crystal  space group  system  theory  remark  result
hydroxylated bixbyite In$_2$O$_3$(111) substrate with 3.4 × 10¹⁴ bridging OH groups/cm²  -  surface O atom (bonded to 3 In, and to Sn of the adsorbate; 0.6 Å below the adsorbate-free surface's top heavy atom) beside the adsorbed product of the step O-Sn(NMe2)3* + H2O → O-Sn(NMe2)2(OH)* + HNMe2 (earlier: Sn(NMe2)4 binds at O-H and loses NMe2 as HNMe2), surface coverage 0.56 nm⁻²  r²SCAN on r²SCAN+rVV10 geometries  the product may have lower forms  Bader charge of O (ground state) -1.29 e; Bader charge of O (with the core hole, counting its charge) -0.83 e
amorphous indium zinc oxide with an atomic In:Zn ratio of 1:3  -  O atom (bonded to 1 In and 3 Zn; 3.35 Å from the defect) at an O vacancy (charge +2; the missing O was bonded to 4 Zn; nearest metals Zn at 2.2 Å, Zn at 2.4 Å, Zn at 2.5 Å, Zn at 2.8 Å and Zn at 3.5 Å)  r²SCAN  such values missed their lab check; a learned potential made the glass  quadrupole coupling C_Q of ¹⁷O 1.84 MHz; field-gradient asymmetry η 0.83
AlClI$_3$* → AlClI$_2$* + I* on the Al-terminated D0₂₃ ZrAl$_3$(110) surface  -  -  RPBE//rev-vdW-DF2  this method puts whole depositions too far uphill  reaction energy (each species adsorbed separately) -1.14 eV
alpha-Al2O3  R-3c  Sc on Al's site, charge -1, spin 1/2, about C1 symmetry, nucleus: O with 3 Al at 1.81 to 1.95 Å and 1 Sc at 2.19 Å, 2.19 Å from the atom with the most spin, the highest in isotropic coupling's size of 3 such  HSE  -  net p spin on the atom (in its PAW sphere) 0.003 electrons
wurtzite AlN  P63mc  Ga on Al's site next to Zn on Al's site, charge 0, spin 1/2, about Cs symmetry, nucleus: Ga with 4 N at 1.94 to 1.95 Å, part of the defect, 4.9 Å from the atom with the most spin  HSE  -  quadrupole coupling eQVzz/h of ⁶⁹Ga 3.96 MHz; field-gradient asymmetry η 0.19; net spin on the atom (in its Voronoi cell) 0.003 electrons; net p spin on the atom (in its PAW sphere) 0.003 electrons; net d spin on the atom (in its PAW sphere) 0.002 electrons
hydrogen interstitial (H_i) in amorphous In-W oxide with In:W = 5:1  -  -  r²SCAN  a learned potential made the glass; not checked against measurements; the RPA puts such levels lower in energy; single trapped electrons weren't searched, and may be lower in hybrids  standard deviation over samples of the transition level (+1/-1, between each charge's most stable site, counting only the hydride at -1) 0.09 eV; standard deviation over samples of the transition level (+1/-1, between each charge's most stable site) 0.10 eV
product complex of the gas-phase protolysis Cu(dmap)2 + HI → Cu(dmap)I + Hdmap  -  doublet; Hdmap: 1-dimethylamino-2-propanol, dmap: 1-dimethylamino-2-propoxide  r²SCAN-D4//ωB97X-D3(BJ)  not checked against measurements  enthalpy at 298 K relative to the separated reactants -128.7 kJ/mol
α-quartz SiO$_2$  -  aluminum–gallium complex ($\mathrm{Al_{Si}}$–$\mathrm{Ga_{Si}}$), charge -1, spin 1/2, about C1 symmetry, nucleus: O with 1 Si at 1.58 Å and 1 Al at 1.70 Å, 2.71 Å from the atom with the most spin  DD-PBE0 on HSE06 geometries  -  isotropic ¹⁷O hyperfine coupling a -1.59 MHz; axial ¹⁷O hyperfine coupling b (A∥ = a + 2b) -2.95 MHz; quadrupole coupling eQVzz/h of ¹⁷O -3.75 MHz; net spin on the atom (in its Voronoi cell) 0.013 electrons
β-Si$_3$N$_4$(0001) surface with 6.0 NH$_2$/nm² and 6.0 NH/nm²  -  reaction N-AlEt2* + NH3 + NH3 → N-AlEt(NH2)* + C2H6 + NH3 (co-reactant's ligand exchange; following N-H* + AlEt3 → N-AlEt2* + C2H6; the grafted Al is bonded to one N and two NH2 of the surface), 1.50 nm² supercell  transition-state theory on HSE06-D3(BJ)//r²SCAN+rVV10 with a ωB97M-V cluster correction  r2SCAN+rVV10 missed its lab check on barriers; other bonds change too  log10 of the rate constant of crossing the barrier in s⁻¹ (from the adsorbed state, 100 °C) -6.2; log10 of the rate constant of crossing the barrier in s⁻¹ (from the adsorbed state, 200 °C) -2.3; log10 of the rate constant of crossing the barrier in s⁻¹ (from the adsorbed state, 300 °C) 0.2; log10 of the rate constant of crossing the barrier in s⁻¹ (from the adsorbed state, 400 °C) 2.0
phosphorus substituting for scandium at the coincidence interface of Al$_3$Sc(111) with Si-terminated zinc-blende (3C) SiC(111)  -  solute substitution for Sc at a distance of 2.9 Å from the interface plane, one solute per 1.16 nm², 4:13 surface-cell coincidence, 13.9° rotation, strain on SiC 4.1% and 4.1%  r²SCAN  not checked against measurements; an idealized interface, with no sites tried inside the SiC; the solute relaxes over 1 Å off that site  segregation energy from a substitutional site in bulk Al3Sc (negative if bound) -0.53 eV
Zn at the Mo(110)/Si-terminated 3C-SiC(111) coincidence interface  -  0.84 nm² of interface per solute atom, surface cell ratio 6:5, relative rotation 19.5°, residual SiC strain 2.3% / 0.2%  GGA-PBEsol  the same calculation in r2SCAN missed its lab check; an idealized interface, with no sites tried inside the SiC; includes a transfer of charge that parted faces wouldn't have  Rice-Wang change in the work of separation per solute atom (negative if embrittling) (solute on the SiC fracture surface) -1.52 eV
zinc blende Zn0.67Mg0.33O with Ga on 8.33% of the cation sites and compensating vacancies on 4.17% of the cation sites  -  stress-free, one quasi-random Zn26Mg16Ga4O48 cell  DFT-LDA  not checked against measurements  lattice constant a 4.496 Å